{"compound": "Ge3Sn", "space_group": "P3m1", "system": "(11-20) surface, 8.3 Å film, hydrogen-capped", "method": "DFT-PBEsol", "surface energy referenced to the bulk and molecular H2 [J m⁻²]": 0.322}
{"compound": "Ge4Si3C", "space_group": "P3m1", "method": "DFT-PBEsol", "DOS near EF (about ±0.2 eV) [states/eV per atom]": 0.111}
{"compound": "SrGaAl", "system": "(11-20)-oriented slab, t ≈ 11 Å, outermost Al atoms replaced with Cd", "method": "DFT-PBE", "DOS near EF (about ±0.2 eV) [states/eV per atom]": 0.721}
{"compound": "orthorhombic Ta2O5 (010) surface", "space_group": "Pmmn, no. 59", "system": "slab thickness = 13.0 Å", "method": "SevenNet-l3i5 (machine-learned potential)", "surface energy [J m⁻²]": 0.67}